{"formula": "trigonal BaSi2", "sg": "P-3m1", "case": "electrons", "xc": "r2SCAN + spin-orbit coupling", "remark": "The undoped crystal's own electrons and holes change the coefficient by 10 μV/K or more up to 10²¹ per cm³ at 300 K, up to 10²¹ at 600 K and up to 10²¹ at 900 K, and the second set's often at heavier doping and lower temperature too. Those values hang on the overlap, and on giving electrons and holes the same relaxation time. r2SCAN can close a real gap. HSE06 gives these bands no gap", "thermopower S with 1e+18 carriers/cm³ at 300 K [uV/K]": -1, "thermopower S with 1e+19 carriers/cm³ at 300 K [uV/K]": -1, "thermopower S with 1e+20 carriers/cm³ at 300 K [uV/K]": -1, "thermopower S with 1e+21 carriers/cm³ at 300 K [uV/K]": -3}
{"formula": "monoclinic C6H3Li2N3O7", "sg": "P2_1", "case": "electrons in the conduction band", "xc": "HSE06 + spin-orbit coupling", "thermopower S with 1e+18 carriers/cm³ at 300 K [uV/K]": -677, "thermopower S with 1e+19 carriers/cm³ at 300 K [uV/K]": -479, "thermopower S with 1e+20 carriers/cm³ at 300 K [uV/K]": -282, "thermopower S with 1e+21 carriers/cm³ at 300 K [uV/K]": -100}
{"formula": "orthorhombic Ge(PO4)F", "sg": "Pnma", "case": "hole-type charge carriers", "xc": "HSE06 + spin-orbit coupling", "thermopower S with 1e+18 carriers/cm³ at 300 K [uV/K]": 736, "thermopower S with 1e+19 carriers/cm³ at 300 K [uV/K]": 537, "thermopower S with 1e+20 carriers/cm³ at 300 K [uV/K]": 341, "thermopower S with 1e+21 carriers/cm³ at 300 K [uV/K]": 155}
{"formula": "HfZrTiNi2Pd2As4", "sg": "Pm", "case": "holes", "xc": "HSE06 + spin-orbit coupling", "thermopower S with 1e+18 carriers/cm³ at 300 K [uV/K]": 0, "thermopower S with 1e+19 carriers/cm³ at 300 K [uV/K]": 1, "thermopower S with 1e+20 carriers/cm³ at 300 K [uV/K]": 9, "thermopower S with 1e+21 carriers/cm³ at 300 K [uV/K]": 32}